Formula, Case, Method, Remark, Result
H interstitial in an amorphous In-Ga mixed oxide (In:Ga = 1:5 by moles of metal), 180-atom sample no. 5, HSE06 + transition-state theory with r2SCAN prefactors, "a learned potential made the glass; the activation energy is too high, to judge by measurements", "log10 of the defect's diffusivity in cm²/s (at 100 °C, Fermi level at the conduction band minimum, with trapping at charge -1) -17.5; log10 of the defect's diffusivity in cm²/s (at 200 °C, Fermi level at the conduction band minimum, with trapping at charge -1) -14.1; log10 of the defect's diffusivity in cm²/s (at 300 °C, Fermi level at the conduction band minimum, with trapping at charge -1) -11.9; log10 of the defect's diffusivity in cm²/s (at 400 °C, Fermi level at the conduction band minimum, with trapping at charge -1) -10.4"
O-vacancy defect in an a-In-Ga-O film composition of In:Ga = 1:1 (atomic), 180-atom sample no. 4, HSE06 + transition-state theory with r2SCAN prefactors, a learned potential made the glass; not checked against measurements; corrected for the glass's own relaxation, "log10 of the defect's diffusivity in cm²/s (at 100 °C, Fermi level at the conduction band minimum, with trapping at charge 0) -22.3; log10 of the defect's diffusivity in cm²/s (at 200 °C, Fermi level at the conduction band minimum, with trapping at charge 0) -17.8; log10 of the defect's diffusivity in cm²/s (at 300 °C, Fermi level at the conduction band minimum, with trapping at charge 0) -14.9; log10 of the defect's diffusivity in cm²/s (at 400 °C, Fermi level at the conduction band minimum, with trapping at charge 0) -12.9"
interstitial H in amorphous Ga-Zn oxide (Ga:Zn = 1:5), 150-atom sample no. 3, HSE06 (relaxed in HSE06) + transition-state theory with r2SCAN prefactors, "a learned potential made the glass; the activation energy is too high, to judge by measurements", "log10 of the defect's diffusivity in cm²/s (charge +1, at 100 °C) -14.6; log10 of the defect's diffusivity in cm²/s (charge +1, at 200 °C) -11.7; log10 of the defect's diffusivity in cm²/s (charge +1, at 300 °C) -10.0; log10 of the defect's diffusivity in cm²/s (charge +1, at 400 °C) -8.8"
H interstitial defect in a low-density amorphous InGaZnO4 network (4.75 g cm⁻³), 168-atom sample no. 7, DD-PBE0 + transition-state theory with r2SCAN prefactors, "a learned potential made the glass; the activation energy is too high, to judge by measurements", "log10 of the defect's diffusivity in cm²/s (charge +1, at 100 °C) -23.1; log10 of the defect's diffusivity in cm²/s (charge +1, at 200 °C) -18.4; log10 of the defect's diffusivity in cm²/s (charge +1, at 300 °C) -15.3; log10 of the defect's diffusivity in cm²/s (charge +1, at 400 °C) -13.2"
H interstitial in an amorphous Ga-Zn mixed oxide (Ga:Zn = 1:2 by moles of metal), mean over samples, HSE06 + transition-state theory with r2SCAN prefactors, "a learned potential made the glass; the activation energy is too high, to judge by measurements", "log10 of the defect's diffusivity in cm²/s (charge +1, at 100 °C) -19.4; log10 of the defect's diffusivity in cm²/s (charge +1, at 200 °C) -15.6; log10 of the defect's diffusivity in cm²/s (charge +1, at 300 °C) -13.1; log10 of the defect's diffusivity in cm²/s (charge +1, at 400 °C) -11.4"
H interstitial in an amorphous Ga-Zn mixed oxide (Ga:Zn = 1:1 by moles of metal), 162-atom sample no. 7, HSE06 (relaxed in HSE06) + transition-state theory with r2SCAN prefactors, "a learned potential made the glass; the activation energy is too high, to judge by measurements", "log10 of the defect's diffusivity in cm²/s (at 100 °C, Fermi level at the conduction band minimum, with trapping at charge -1) -18.9; log10 of the defect's diffusivity in cm²/s (at 200 °C, Fermi level at the conduction band minimum, with trapping at charge -1) -15.2; log10 of the defect's diffusivity in cm²/s (at 300 °C, Fermi level at the conduction band minimum, with trapping at charge -1) -12.8; log10 of the defect's diffusivity in cm²/s (at 400 °C, Fermi level at the conduction band minimum, with trapping at charge -1) -11.1"
O-vacancy defect in an a-In-Zn-O film composition of In:Zn = 2:1 (atomic), 168-atom sample no. 8, HSE06 + transition-state theory with r2SCAN prefactors, a learned potential made the glass; not checked against measurements; the highest saddle's energy is only estimated; corrected for the glass's own relaxation, "log10 of the defect's diffusivity in cm²/s (charge +2, at 100 °C) -21.7; log10 of the defect's diffusivity in cm²/s (charge +2, at 200 °C) -17.0; log10 of the defect's diffusivity in cm²/s (charge +2, at 300 °C) -13.9; log10 of the defect's diffusivity in cm²/s (charge +2, at 400 °C) -11.8"
an O vacancy in amorphous In-Ga-Zn oxide (In:Ga:Zn = 1:4:1), 174-atom sample no. 5, HSE06 + transition-state theory with r2SCAN prefactors, a learned potential made the glass; not checked against measurements, "log10 of the defect's diffusivity in cm²/s (at 100 °C, Fermi level at the conduction band minimum, with trapping at charge 0) -26.8; log10 of the defect's diffusivity in cm²/s (at 200 °C, Fermi level at the conduction band minimum, with trapping at charge 0) -21.2; log10 of the defect's diffusivity in cm²/s (at 300 °C, Fermi level at the conduction band minimum, with trapping at charge 0) -17.6; log10 of the defect's diffusivity in cm²/s (at 400 °C, Fermi level at the conduction band minimum, with trapping at charge 0) -15.1"
an O vacancy in amorphous Ga-Zn oxide (Ga:Zn = 5:1), 174-atom sample no. 1, DD-PBE0 + transition-state theory with r2SCAN prefactors, a learned potential made the glass; not checked against measurements; corrected for the glass's own relaxation; a lower path may be missing, "log10 of the defect's diffusivity in cm²/s (charge +2, at 100 °C) -28.5; log10 of the defect's diffusivity in cm²/s (charge +2, at 200 °C) -22.9; log10 of the defect's diffusivity in cm²/s (charge +2, at 300 °C) -19.2; log10 of the defect's diffusivity in cm²/s (charge +2, at 400 °C) -16.6"
oxygen vacancy (V_O) in amorphous indium gallium zinc oxide with In:Ga:Zn = 1:3:2, 168-atom sample no. 5, DD-PBE0 + transition-state theory with r2SCAN prefactors, a learned potential made the glass; not checked against measurements, "log10 of the defect's diffusivity in cm²/s (charge +2, at 100 °C) -23.7; log10 of the defect's diffusivity in cm²/s (charge +2, at 200 °C) -18.8; log10 of the defect's diffusivity in cm²/s (charge +2, at 300 °C) -15.7; log10 of the defect's diffusivity in cm²/s (charge +2, at 400 °C) -13.4"
H interstitial in an amorphous In-Zn mixed oxide (In:Zn = 1:1 by moles of metal), 162-atom sample no. 6, HSE06 + transition-state theory with r2SCAN prefactors, "a learned potential made the glass; the activation energy is too high, to judge by measurements; the highest saddle's energy is only estimated", "log10 of the defect's diffusivity in cm²/s (charge +1, at 100 °C) -15.9; log10 of the defect's diffusivity in cm²/s (charge +1, at 200 °C) -12.9; log10 of the defect's diffusivity in cm²/s (charge +1, at 300 °C) -11.1; log10 of the defect's diffusivity in cm²/s (charge +1, at 400 °C) -9.9"
H interstitial in amorphous In-Ga-Zn-O (In:Ga:Zn = 5:1:6), 162-atom sample no. 1, HSE06 (relaxed in HSE06) + transition-state theory with r2SCAN prefactors, "a learned potential made the glass; the activation energy is too high, to judge by measurements", "log10 of the defect's diffusivity in cm²/s (charge +1, at 100 °C) -15.9; log10 of the defect's diffusivity in cm²/s (charge +1, at 200 °C) -12.8; log10 of the defect's diffusivity in cm²/s (charge +1, at 300 °C) -10.8; log10 of the defect's diffusivity in cm²/s (charge +1, at 400 °C) -9.3"
V_O in a-Ga2O3, mean over samples, HISS + transition-state theory with r2SCAN prefactors, a learned potential made the glass; not checked against measurements, "log10 of the defect's diffusivity in cm²/s (charge +2, at 100 °C) -27.6; log10 of the defect's diffusivity in cm²/s (charge +2, at 200 °C) -22.0; log10 of the defect's diffusivity in cm²/s (charge +2, at 300 °C) -18.3; log10 of the defect's diffusivity in cm²/s (charge +2, at 400 °C) -15.7"
interstitial H in amorphous In-Ga-Zn oxide (In:Ga:Zn = 3:1:1), 168-atom sample no. 1, DD-PBE0 + transition-state theory with r2SCAN prefactors, "a learned potential made the glass; the activation energy is too high, to judge by measurements", "log10 of the defect's diffusivity in cm²/s (charge +1, at 100 °C) -18.2; log10 of the defect's diffusivity in cm²/s (charge +1, at 200 °C) -14.6; log10 of the defect's diffusivity in cm²/s (charge +1, at 300 °C) -12.3; log10 of the defect's diffusivity in cm²/s (charge +1, at 400 °C) -10.7"
O-vacancy defect in an a-In-Zn-O film composition of In:Zn = 1:3 (atomic), 153-atom sample no. 7, DD-PBE0 + transition-state theory with r2SCAN prefactors, a learned potential made the glass; not checked against measurements; corrected for the glass's own relaxation, "log10 of the defect's diffusivity in cm²/s (at 400 °C, Fermi level at the conduction band minimum, with trapping at charge 0) -11.2"
an O vacancy in amorphous In-Ga-Zn oxide (In:Ga:Zn = 2:1:1), mean over samples, HISS + transition-state theory with r2SCAN prefactors, a learned potential made the glass; not checked against measurements, "log10 of the defect's diffusivity in cm²/s (charge +2, at 100 °C) -20.0; log10 of the defect's diffusivity in cm²/s (charge +2, at 200 °C) -16.1; log10 of the defect's diffusivity in cm²/s (charge +2, at 300 °C) -13.5; log10 of the defect's diffusivity in cm²/s (charge +2, at 400 °C) -11.7"